Computed values

Q: What does hybrid DFT (HSE06) give for Ta on Hf's site next to Y on Hf's site in HfO2 (space group Pca21) (charge +1, spin 1/2, about C1 symmetry, nucleus: Hf with 7 O at 2.03 to 2.28 Å, 4.53 Å from the atom with the most spin) (remark: the electron may be partly the host's own; the isotropic part lacks core polarization)?
A: The isotropic hyperfine coupling constant of ¹⁷⁷Hf is 2.40 MHz and the ¹⁷⁷Hf anisotropic hyperfine parameter b (A∥ = a + 2b) is 2.04 MHz.